First-principles data

W2Ru5Ni (Amm2) / PET-OMat-S (machine-learned potential) / bulk modulus 282 GPa
CuBa2O3 (No. 71) / GAM / volume 18.1 Å³ per atom
CFN (No. 44), P = 2 GPa / LDA / hole effective mass m_h* harmonically averaged over directions 2.333 m_0
In5GaSb6 (C222), +1% biaxial strain in the (010) plane / rMS-RPBEl / volume 35.0 Å³ per atom
Ga3InP2Sb2 (No. 119) / TM (remark: doubtful: it includes the strain energy of another functional's geometry) / energy relative to the Cmm2 ordering 13.51 meV atom⁻¹
Zn3Hg3Se4Te2 (No. 156) / TM / calculated energy band gap 0.00 eV
Mn2LuB6 (No. 71) / r²SCAN / total magnetic moment per atom 0.35 μ_B/atom
AgLaMgSi2 (No. 119) / LDA / electronic DOS in a window of about ±0.2 eV centered on the Fermi energy 0.452 states/eV per atom